Calculated properties

Sn3As2S6(10-11) surface [P-3, trigonal], 4.4 Å thick; PBEsol; VBM depth below vacuum: 4.5 eV
Cu2USr2S5(010) surface [C2/m, monoclinic], 7.8 Å thick; PBEsol; VBM depth below vacuum: 3.8 eV
SrCF(010) surface [C2/m, monoclinic], 4.1 Å thick; LDA; VBM depth below vacuum: 4.8 eV
MgCdSSe [P3m1], (11-20) surface, 8.3 Å film; LDA; VBM depth below vacuum: 6.5 eV
Ca2ScOsO6 [P21/c], (010) surface, 8.4 Å film; HSE06 (remark: not the ground state); VBM depth below vacuum: 5.7 eV
CdO, (110) film, about 11 Å thick, with Zn for the outermost Cd; HSE06; VBM depth below vacuum: 6.5 eV
NaPSe3(100) surface [P-1, triclinic], 17.6 Å thick; PBEsol; VBM depth below vacuum: 5.5 eV
CaO4Cl2, sheet; r2SCAN; VBM depth below vacuum: 5.1 eV